the reaction CO* → C* + O* on Al-terminated Al3Ta(110); RPBE//rev-vdW-DF2 (remark: not checked against measurements); reaction energy with each species adsorbed separately -0.39 eV
Nb (space group Im-3m), Al migration by the vacancy mechanism, path: the lowest for long-range travel, on Nb's site, paired with a vacancy of Nb; RPBE (remark: a rival form or path lies close; an unconfirmed saddle; the same calculation in PBEsol missed its lab check); ΔP$_{min}$, lowest principal value of the transition-state elastic dipole tensor less the orientational average of the ground-state one (P > 0 for expansion) -1.6 eV; middle eigenvalue of ΔP = P$_{saddle}$ − ⟨P$_{ground}$ state⟩, with ⟨ ⟩ the average over orientations (positive for lattice expansion) 3.5 eV; highest principal value of the activation elastic dipole tensor (saddle point minus orientation-averaged ground state, positive for expansion) 3.5 eV
SO + Br channel of gas-phase SOBr dissociation; CCSD(T)//ωB97X-D3(BJ) (remark: not checked against measurements); BDE(0 K) 1.72 eV
amorphous phase of InGaZnO$_{4}$ (3 K/ps quench), O atom (bonded to 2 In, 1 Ga and 1 Zn; 3.13 Å from the defect) at an O vacancy (charge 0; the missing O was bonded to 2 In and 1 Ga; nearest metals Ga at 1.6 Å, In at 1.8 Å, In at 2.4 Å, Ga at 3.3 Å and Zn at 3.4 Å); DFT (r2SCAN) (remark: not checked against measurements; a learned potential made the glass; with the core hole its sign may differ); O 1s binding energy shift without final-state effects, relative to the O average in the defect-free film 0.01 eV; defect-induced initial-state shift in the O 1s binding energy of the same atom 0.05 eV
surface reaction SiHF$_{2}$_ads → SiHF_ads + F_ads on single-crystal W(110); harmonic transition-state theory on RPBE//rev-vdW-DF2; log10(k$_{1}$/s⁻¹), forward step, T = 200 °C 9.6; log10(k$_{1}$/s⁻¹), forward step, T = 300 °C 10.2; log10(k$_{1}$/s⁻¹), forward step, T = 400 °C 10.6; log10 of the reverse rate constant in s⁻¹ at 300 °C, per site at unit coverages 8.9
gaseous Ge(OAc)2, name: bis(acetato)germanium; ωB97M-V//ωB97X-D3(BJ); O(2p) character of the hole left by vertical ionisation 38 %; Ge(4s) character of the hole left by vertical ionisation 28 %; Ge(4p) character of the hole left by vertical ionisation 24 %; C(2p) character of the hole left by vertical ionisation 6 %; RMS radius of the vertically ionized orbital 2.0 Å
intermediate in the aqueous cleavage of the Si-F bond of Si(OSiH3)3-F (a cluster model of fluorinated SiO2) by NH3, 3 further explicit waters, etchant at 1 mol/L, associative path; at this point: adduct; B3LYP-D4/C-PCM; r(Si–F_leaving) 1.731 Å; new-bond length d(Si–N) 1.929 Å; angle θ between the newly formed bond and the bond to the leaving group (LG) 179 degrees
polar orthorhombic (Pca21) HfO$_{2}$ with V on 6.25% of the cation sites and N on 3.12% of the anion sites, fully relaxed at zero stress, one Hf$_{30}$V$_{2}$O$_{62}$N$_{2}$ special quasirandom structure, uniform switching path that exchanges the polar and spacer layers; DFT (LDA) (remark: the same calculation in r2SCAN+rVV10 missed its lab check; real films switch at far lower fields); E$_{c}$ (intrinsic, max. path slope, forward) 16.1 MV/cm; E$_{c}$ (intrinsic, max. path slope, backward) 15.1 MV/cm
pristine Ru(0001), surface Ru atom (bonded to 9 Ru, and to N of the adsorbate; 0.1 Å above the adsorbate-free surface's top heavy atom; one of 3 alike) beside intact adsorbed NH, adsorbate coverage of 0.99 per nm²; r²SCAN ΔSCF on r²SCAN+rVV10 geometries; Ru 3d5/2 core-electron binding energy (CEBE) from E$_{F}$ on a scale anchored to one measured line 279.91 eV; E$_{B}$(Ru 3d5/2) − E$_{B}$(substrate Ru 3d5/2) -0.09 eV; initial-state contribution to the Ru 3d5/2 core-level shift relative to the substrate peak -0.03 eV; core-hole screening contribution to the Ru 3d5/2 BE shift relative to the substrate signal -0.06 eV
gas-phase reaction e + IrH(CO)$_{2}$ → CO⁺ + IrH(CO) + 2e; PBE0-D3(BJ)//ωB97X-D3(BJ) (remark: not checked against measurements); thermochemical onset at 0 K 16.23 eV
tungsten carbide (space group P$\bar{6}$m2), neutral vacancy on the W sublattice, chemical potentials bounded by the elemental phases or spontaneous vacancy formation, competing compounds not considered; optB86b-vdW on r²SCAN geometries (remark: not checked against measurements); energy of formation at W-rich chemical potentials 6.54 eV; energy of formation at C-rich chemical potentials 6.05 eV
the reaction Rh(acac)3(g) + 9 HCHO(g) → Rh(s) + 9/2 C2H4(g) + 15 CO(g) + 21/2 H2(g), acac: acetylacetonate; RPBE//rev-vdW-DF2 (remark: this method missed its lab check, putting depositions too far uphill); ΔE$_{elec}$ of reaction 10.72 eV; reaction free energy at 200 °C with each gas at 1 bar -5.55 eV; reaction free energy at 300 °C with each gas at 1 bar -8.38 eV; reaction free energy at 400 °C with each gas at 1 bar -11.21 eV